Simulation summary

Q: What does r2SCAN+U+rVV10 give for FeH2Br5 (P21/m)?
A: The electron mass parallel to the a-axis is 2.9 m₀.

Q: What does r2SCAN+U give for SrFeF4 (C2/c)?
A: The conduction-band effective mass at 14° from the c axis is 1.3 m₀, the effective electron mass at 14° to the a* axis is 1.6 m₀ and the electron effective mass along b is 1.8 m₀.

Task: estimate the r2SCAN+rVV10 result for C15H11NO3S (P-1).
Answer: electron effective mass at 8° from the b axis 1.9 m₀ and effective electron mass at 15° to the a* axis 4.5 m₀

Task: estimate the r2SCAN+U result for NaCuNi2F8 (Cmmm).
Answer: electron effective mass along b 0.81 m₀ and electron mass parallel to the a-axis 4.8 m₀

Task: estimate the r2SCAN+rVV10 result for Tl3PuCl6 (P21/c).
Answer: electron effective mass along b 35 m₀

Task: estimate the DFT-r2SCAN result for Hf2V2O8(SO4) (Cc).
Answer: electron effective mass along the c axis 1.1 m₀ and electron effective mass along b 1.7 m₀

Task: estimate the r2SCAN+rVV10 result for Fr4HgAs2 (R-3m).
Answer: effective mass of electrons in the (001) plane 0.24 m₀ and electron effective mass along the c axis 0.25 m₀

Q: What does r2SCAN+rVV10 give for WMo2S6 (P3m1)?
A: The effective mass of electrons in the (001) plane is 0.53 m₀ and the electron effective mass along the c axis is 4.1 m₀.

Q: What does DFT-r2SCAN give for KNa2P3O6N3H3·2H2O (P-1)?
A: The electron effective mass along the c axis is 0.50 m₀, the effective electron mass at 10° to the a* axis is 0.53 m₀ and the electron effective mass at 16° from the b axis is 0.55 m₀.

Task: estimate the r2SCAN+U result for PbFe2(SeO3)4 (P1).
Answer: effective mass of electrons at an angle of 13° to [110] 14 m₀ and conduction-band effective mass at 8° from the c axis 42 m₀

Task: estimate the r2SCAN+rVV10 result for K3TlBi2S6 (C2/m).
Answer: electron effective mass along b 0.67 m₀, electron effective mass along a direction 5° from [100] 0.72 m₀ and effective mass of electrons at an angle of 5° to the normal of the ab plane 2.9 m₀

Task: estimate the DFT-r2SCAN result for Sr2MgNpO6 (P21/c).
Answer: electron effective mass along a direction 6° from [100] 18 m₀, effective mass of electrons at an angle of 6° to the normal of the ab plane 42 m₀ and electron effective mass along b 50 m₀